crystal; case; functional; remark; E_surf [J m⁻²]
rock salt germanium telluride; (100)-oriented surface, film thickness 12.0 Å; DFT (PBEsol); doubtful: the cells may differ in a second way, such as a distortion that only some of them made, so their differences needn't come from the stated change; 0.22